Computed values

compound  symmetry  functional  remark  net magnetic moment [μB per atom]
triclinic BaWC2 (barium tungsten carbide)  P1  r²SCAN+rVV10  the magnetic order is undecided  0.01
monoclinic GeSeTe  P2/m  r²SCAN+rVV10  -  0.00
NaSrNi2Ti8N12  C2/m  DFT (r2SCAN)  the magnetic order is undecided  0.06
tetragonal MgCd2ZnTe4 (magnesium cadmium zinc telluride)  I-42m  hybrid DFT (HSE06)  -  0.00
tetragonal HgFeMoO4 (mercury iron molybdenum oxide)  I-4m2  r²SCAN+U  -  0.00
CoSbO3  Pca21  r²SCAN+U+rVV10  -  0.00
Zn2BeO3  P63mc  DFT (r2SCAN)  -  0.00
Cu2GeSiO6  Pmmn  r²SCAN+U  -  0.00
Ru4B  P63/mmc  DFT (r2SCAN)  -  0.00
LuTh3Cr8Al6C6  Cm  DFT (r2SCAN)  -  0.00
YB  Cmcm  DFT (r2SCAN)  -  0.00
tetragonal ScNbF7 (scandium niobium fluoride)  I4/mmm  HSE06+D3  -  0.00
rhombohedral Bi2GeSe4  R-3m  r²SCAN+D4  -  0.00
pyrite-type germanium oxide  -  DFT (r2SCAN)  -  0.00
orthorhombic ZnAuF3 (zinc gold fluoride)  Pmn21  DFT (r2SCAN)  -  0.00
Mo2MnB2  P4/mbm  DFT (r2SCAN)  -  0.00